We ran PBE+D3(BJ) on VPt3Se8 (space group P-3m1) (-2% uniaxial strain along [1-100]) and found that its mean transverse strain is 0.759 %.
We ran GGA-PBE on ordered GaP0.6As0.4 (space group R3m) (-4.5% uniaxial strain along [1-100]) and found that its mean transverse strain is 1.064 %.
When MnFeCo3Ni3 (space group P4mm) (-1% uniaxial strain along [110]) is calculated with GGA-PBEsol, the mean transverse strain is 0.235 %.
We ran PBE+D3(BJ) on NbSSe (space group P-6m2) (+1.5% uniaxial strain along [1-100]) and found that its mean transverse strain is -0.340 %.
We ran GGA-PBEsol on ordered InP0.5As0.5 (space group P3m1) (-1.5% uniaxial strain along [0001]) and found that its mean transverse strain is 0.349 %.
When HfNbO4 (space group R-3m) (+1.2% uniaxial strain along [0001]) is calculated with r²SCAN, the mean transverse strain is -0.460 %.
When K4ZnAsP (space group R3m) (+1.5% uniaxial strain along [11-20]) is calculated with r²SCAN, the mean transverse strain is -0.302 %.
We ran GGA-PBEsol on Mn2AuZn (space group P4/mmm) (+1% uniaxial strain along [110]) and found that its mean transverse strain is -0.284 %.
When Sc2AlN3 (space group I4/mmm) (+2% uniaxial strain along [110]) is calculated with GGA-PBE, the mean transverse strain is -0.447 %.
We ran GGA-PBEsol on HfTi3AlN3 (space group P-6m2) (+2% uniaxial strain along [11-20]) and found that its mean transverse strain is -0.436 %.
When ordered In0.5Ga0.5N (space group P3m1) (-1.5% uniaxial strain along [1-100]) is calculated with GGA-PBE, the mean transverse strain is 0.399 %.
We ran GGA-PBEsol on ordered AlIn0.5Ga0.5O3 (space group R3) (-1.6% uniaxial strain along [11-20]) and found that its mean transverse strain is 0.491 %.
We ran GGA-PBEsol on beta-V2N (space group P-31m) (+0.5% uniaxial strain along [11-20]) and found that its mean transverse strain is -0.135 %.
We ran rev-vdW-DF2 on Sc2Ge2Te5 (space group P-3m1) (+3% uniaxial strain along [1-100]) and found that its mean transverse strain is -0.719 %.
We ran r²SCAN on Hf2NbN3 (space group I4/mmm) (+2.4% uniaxial strain along [001]) and found that its mean transverse strain is -0.358 %.
We ran DFT-LDA on Mn6AgZnN2 (space group P4/mmm) (+3% uniaxial strain along [110]) and found that its mean transverse strain is -0.905 %.
We ran GGA-PBEsol on MgHg2Te3 (space group I-4m2) (-1.6% uniaxial strain along [110]) and found that its mean transverse strain is 0.667 %.
When NiMoP2 (space group P63/mmc) (+2.4% uniaxial strain along [0001]) is calculated with GGA-PBE, the mean transverse strain is -0.776 %.
We ran GGA-PBE on Ca2ZnN2 (space group I4/mmm) (+1.2% uniaxial strain along [110]) and found that its mean transverse strain is -0.218 %.
When ordered ScIn0.5Ga0.5O3 (space group P-3m1) (-0.75% uniaxial strain along [0001]) is calculated with GGA-PBE, the mean transverse strain is 0.137 %.
We ran PBE+D3(BJ) on ZrSnS2Se2 (space group P3m1) (+2% uniaxial strain along [1-100]) and found that its mean transverse strain is -0.456 %.
When WMoRu6 (space group P-6m2) (+2% uniaxial strain along [0001]) is calculated with GGA-PBE, the mean transverse strain is -0.464 %.
We ran GGA-PBEsol on YMo4N5 (space group P4/mmm) (+3% uniaxial strain along [001]) and found that its mean transverse strain is -1.179 %.
We ran GGA-PBE on hcp Rh (+1% uniaxial strain along [0001]) and found that its mean transverse strain is -0.312 %.